Simulation summary

Formula; Space group; System; Method; Remark; Result
PdGa3; -; (100) film, about 8 Å thick, with Cd for the outermost Ga; DFT-HSE06; -; mean density of states in a window of roughly ±0.2 eV centred on E_F 0.312 states/eV per atom
Fe8Al2Si(001) slab; No. 12; 15.8 Å film; DFT-r2SCAN; -; "mean density of states in a window of roughly ±0.2 eV centred on E_F 0.685 states/eV per atom; degree of spin polarisation around E_F -38.73 %; highest spin moment of any atom 2.858 μB"
BaSrPtSi; No. 160; -; SOGGA; -; "mean density of states in a window of roughly ±0.2 eV centred on E_F 0.823 states/eV per atom; mean Fermi velocity ⟨v_F⟩ 2.642 10⁵ m/s"
CuAl5(101) slab; No. 123; 10.9 Å film; DFT-r2SCAN; doubtful; mean density of states in a window of roughly ±0.2 eV centred on E_F 0.347 states/eV per atom
CuAl2Se4; I-42m; (101) surface, 14.3 Å film; optB86b-vdW; -; mean density of states in a window of roughly ±0.2 eV centred on E_F 0.713 states/eV per atom
HfZr3VN5(110) slab; No. 107; 9.0 Å film; DFT-HSE06; not the ground state; "mean density of states in a window of roughly ±0.2 eV centred on E_F 0.146 states/eV per atom; degree of spin polarisation around E_F -32.80 %; highest spin moment of any atom 2.154 μB"
YbZnSn(10-10) slab; No. 186; 15.9 Å film; optB86b-vdW; doubtful; mean density of states in a window of roughly ±0.2 eV centred on E_F 0.425 states/eV per atom
TaNb2W2Mo; -; (100) film, about 10 Å thick (on the ordered crystal's own axes), with Al for the outermost Mo; DFT-HSE06; -; mean density of states in a window of roughly ±0.2 eV centred on E_F 0.713 states/eV per atom
Au2CuSn4(001) slab; No. 12; 17.6 Å film; r²SCAN+D3(BJ)-ATM; -; mean density of states in a window of roughly ±0.2 eV centred on E_F 0.372 states/eV per atom
ScTa4Fe5; No. 123; -; DFT-PBEsol; -; "mean density of states in a window of roughly ±0.2 eV centred on E_F 0.729 states/eV per atom; degree of spin polarisation around E_F 67.26 %; Hill shear modulus 79.38 GPa; Young's modulus E in the Hill approximation 211.2 GPa; stiffness matrix element C11 344.3 GPa; stiffness matrix element C12 142.8 GPa"
δ-platinum dibismuthide(110) slab; -; 8.6 Å film; v2-sregTM; doubtful; mean density of states in a window of roughly ±0.2 eV centred on E_F 0.497 states/eV per atom
YSc5S6(010) slab; No. 12; 11.0 Å film; AM05; doubtful; mean density of states in a window of roughly ±0.2 eV centred on E_F 0.421 states/eV per atom
BaPt3; R-3m; (10-10) surface, 5.2 Å film; HSE12s; -; mean density of states in a window of roughly ±0.2 eV centred on E_F 0.494 states/eV per atom
Ti7Rh; Immm; (010) surface, 11.2 Å film; DFT-HSE06; -; mean density of states in a window of roughly ±0.2 eV centred on E_F 0.916 states/eV per atom
Ca5Pd4Ag(101) slab; No. 123; 6.9 Å film; r²SCAN+SOC; doubtful; mean density of states in a window of roughly ±0.2 eV centred on E_F 0.403 states/eV per atom
ZrCu2Zn; Fm-3m; (110) surface, 4.3 Å film; DFT-PBEsol; doubtful; mean density of states in a window of roughly ±0.2 eV centred on E_F 0.690 states/eV per atom
YIrSn(001) slab; No. 62; 4.0 Å film; DFT-HSE06; -; mean density of states in a window of roughly ±0.2 eV centred on E_F 0.231 states/eV per atom
Fe5CoNi4(110) slab; No. 83; 7.9 Å film; DFT-HSE06; -; "mean density of states in a window of roughly ±0.2 eV centred on E_F 0.309 states/eV per atom; degree of spin polarisation around E_F -25.11 %; highest spin moment of any atom 3.390 μB"
MoReS3Se; No. 10; sheet, 2 layers; HSE06+D3(BJ); -; mean density of states in a window of roughly ±0.2 eV centred on E_F 0.403 states/eV per atom
VPtB(100) slab; No. 63; 9.3 Å film; DFT-HSE06; -; mean density of states in a window of roughly ±0.2 eV centred on E_F 0.461 states/eV per atom
Sr4RhAg2(110) slab; No. 12; 13.2 Å film; HSE12; -; mean density of states in a window of roughly ±0.2 eV centred on E_F 0.524 states/eV per atom
Sc4RhGa3; -; (110) film, about 9 Å thick; N12; -; mean density of states in a window of roughly ±0.2 eV centred on E_F 0.739 states/eV per atom
Pt2Cu; No. 63; -; DFT (LDA); -; mean density of states in a window of roughly ±0.2 eV centred on E_F 0.986 states/eV per atom
NbRhAl2(110) slab; No. 123; 10.4 Å film; DFT-HSE06; -; mean density of states in a window of roughly ±0.2 eV centred on E_F 0.426 states/eV per atom